{"formula": "trigonal Mo1 Nb1 Te8 W2", "sg": "P3m1, #156", "xc": "r²SCAN+rVV10", "ΔE_f [eV/atom]": -0.2}
{"formula": "cubic Cu3 Li1", "sg": "Pm-3m, #221", "xc": "hybrid DFT (HSE06)", "ΔE_f [eV/atom]": 0.0}
{"formula": "hexagonal Ge1 Si1 Y1", "sg": "P-6m2, #187", "case": "100% unlike-species pairs, P-6m2 ordering", "xc": "DFT (r2SCAN)", "ΔE_f [eV/atom]": -0.5}
{"formula": "rhombohedral ordered Na0.5Li0.5TaO3", "sg": "R3, #146", "case": "23% unlike-species pairs, R3 ordering", "xc": "DFT (PBEsol)", "ΔE_f [eV/atom]": -2.5}
{"formula": "orthorhombic B4 Co2 Mn1", "sg": "Immm, #71", "xc": "DFT (r2SCAN)", "ΔE_f [eV/atom]": -0.3}
{"formula": "cubic Mn1 O6 Sr2 Ta1", "sg": "Fm-3m, #225", "xc": "WC", "remark": "doubtful: it includes the strain energy of another functional's geometry", "ΔE_f [eV/atom]": -2.8}
{"formula": "Pb4GeSe3Te2", "sg": "R-3m", "xc": "r²SCAN+rVV10", "ΔE_f [eV/atom]": -0.5}
{"formula": "tetragonal Co1 Pd2 Zn1", "sg": "P4mm, #99", "xc": "DFT (r2SCAN)", "ΔE_f [eV/atom]": -0.1}
{"formula": "cubic Si1 V6 W1", "sg": "Pm-3, #200", "xc": "DFT (r2SCAN)", "ΔE_f [eV/atom]": -0.2}
{"formula": "InScGe2O7", "sg": "C2/m", "case": "C2 order with 67% unlike pairs", "xc": "MACE-MPA-0 (machine-learned potential)", "ΔE_f [eV/atom]": -2.2}
{"formula": "trigonal Al1 As1 In2 Sb2", "sg": "P3m1, #156", "xc": "BEEF-vdW", "ΔE_f [eV/atom]": -0.2}
{"formula": "rhombohedral Ag3 F3 O3 Te1", "sg": "R3, #146", "xc": "r²SCAN+rVV10", "ΔE_f [eV/atom]": -1.1}